Simulation summary

compound & symmetry & case & functional & remark & result \\
\hline
zincblende InSb & F$\bar{4}$3m & Zn$_{i}$ center & r2SCAN+rVV10 with HSE06 band edges + a hydrogenic model with r2SCAN's band mass & an unsure finite-size correction; a lower state may be missing; spin-orbit coupling matters here, and is left out; this method missed its lab check & transition level above valence band (+2/+1) 0.35 eV; transition level below conduction band (+2/+1) 0.01 eV; transition level above valence band (+1/0) 0.36 eV; transition level below conduction band (+1/0) 0.00 eV \\
W_S in free-standing monolayer Janus 2H-WSSe & - & - & r2SCAN+rVV10 & such values missed their lab check & transition level above valence band (0/-1) 1.59 eV; transition level below conduction band (0/-1) 0.26 eV; transition level relative to the vacuum level (0/-1) -4.07 eV \\
zinc-blende GaP & F-43m & Cl on P's site & DD-RSH-CAM & - & transition level above valence band (+2/0) 1.56 eV; transition level below conduction band (+2/0) 0.76 eV \\
fluorine-for-selenium substitution paired with a neighbouring selenium vacancy within the same selenium sublayer of free-standing 1L 2H-WSe$_2$ & - & - & r2SCAN+rVV10 & the same atoms are lower as another defect; such values missed their lab check & transition level above valence band (+1/0) 0.62 eV; transition level below conduction band (+1/0) 1.08 eV; transition level relative to the vacuum level (+1/0) -4.72 eV; transition level above valence band (0/-1) 1.51 eV; transition level below conduction band (0/-1) 0.20 eV; transition level relative to the vacuum level (0/-1) -3.84 eV \\
monoclinic HfO$_2$ & P2$_1$/c & Os$_{Hf}$ center, total magnetization (μB): 1 for q = -1, 0 for q = -2 & DD-r2SCAN & - & transition level above valence band (-1/-2) 5.16 eV; transition level below conduction band (-1/-2) 1.42 eV \\
sinoite (N$_2$OSi$_2$) & - & As$_{N}$ center & DD-RSH-CAM & a charge may not be stable; the carriers may be the host's own; the host's gap may be too wide & transition level above valence band (+4/+3) 0.19 eV; transition level below conduction band (+4/+3) 7.92 eV \\
rutile MgF2 & P42/mnm & interstitial C & DFT-HSE06 & a lower state may be missing; the guest may have taken a host atom's site; the host's gap may be too narrow; this method missed its lab check & transition level above valence band (-1/-3) 8.94 eV; transition level below conduction band (-1/-3) 0.53 eV \\
an extra Pb atom in amorphous SiO2 & - & mean over cells' lowest sites & DD-PBE0 on r2SCAN geometries & not checked against measurements; a learned potential made the glass & transition level above valence band (+2/+1) 5.17 eV; transition level above valence band (+1/0) 6.79 eV \\
In3AlAs4 & P-43m & Cu on In's site, an ordered alloy & r2SCAN+rVV10 with HSE06 band edges & not converged with the cell's size; spin-orbit coupling matters here, and is left out; less sure for a partly filled d or f shell; this method missed its lab check & transition level above valence band (0/-1) 0.17 eV; transition level below conduction band (0/-1) 0.87 eV \\
hafnium zirconium oxide HfZrO$_4$ & P2$_1$ & C$_{O}$ center, ordered alloy, 2a site coordinated by 2 Zr, 2 Hf and 4 O at an average distance of 2.38 Å & DD-RSH-CAM & an unsure finite-size correction & transition level above valence band (+6/+4) 3.27 eV; transition level below conduction band (+6/+4) 3.47 eV \\
one Bi interstitial in FSG (SiOF) with 7% F & - & averaged over the lowest-energy site in each cell & DFT-r2SCAN & not checked against measurements; the glass is a bond-switching model; inside a band & transition level above valence band (+3/+2) -0.08 eV \\
zinc-blende GeSi & F-43m & Bi on Ge's site & DD-RSH-CAM & spin-orbit coupling matters here, and is left out; a less sure level; may be too deep; this method missed its lab check & transition level above valence band (+1/0) 0.97 eV; transition level below conduction band (+1/0) 0.04 eV \\
beta-Ga$_2$O$_3$ & - & F$_{O}$–Li$_{Ga}$ center, global-minimum configuration found for each charge state & DD-r2SCAN & not checked against measurements & transition level above valence band (0/-1) 2.13 eV; pressure coefficient of the transition level's height above the valence band (0/-1) -6 meV/GPa; pressure coefficient of the transition level's depth below the conduction band (0/-1) 51 meV/GPa \\
alpha-quartz SiO2 & P3221 & Cr on Si's site & DFT-HSE06 & less sure for a partly filled d or f shell; a charge may not be stable; the carriers may be the host's own; the host's gap may be too narrow; this method missed its lab check & transition level above valence band (+2/+1) 0.00 eV; transition level below conduction band (+2/+1) 7.82 eV \\
H adatom on free-standing penta-PdS$_2$ monolayer & - & - & DFT-HSE06 & such values missed their lab check & transition level above valence band (+1/0) 0.93 eV; transition level below conduction band (+1/0) 1.26 eV; transition level relative to the vacuum level (+1/0) -5.27 eV; transition level above valence band (0/-1) 1.47 eV; transition level below conduction band (0/-1) 0.72 eV; transition level relative to the vacuum level (0/-1) -4.73 eV \\
lead zirconium titanium oxide Pb$_2$ZrTiO$_6$ & R3m & Cu$_{Pb}$ center, 3a site, CN = 9 (O), d$_{avg}$ = 2.77 Å & r2SCAN with HSE06 band edges & less sure for a partly filled d or f shell; the host's gap is unsure; this method missed its lab check & transition level above valence band (+1/0) 1.03 eV; transition level below conduction band (+1/0) 2.85 eV \\